Calculated properties

| Compound | Space group | Functional | Elastic shear modulus [GPa] | Young's modulus of elasticity [GPa] | Poisson's coefficient ν | Crystallographic density D_x [g cm⁻³] | Modulus of hydrostatic compression [GPa] | Universal elastic anisotropy (A_U) |
|---|---|---|---|---|---|---|---|---|
| V₃WMo₄ | P4/mmm, #123 | r2SCAN meta-GGA | 95.3 | 254 | 0.33 | 10.2 | 253 | 0.55 |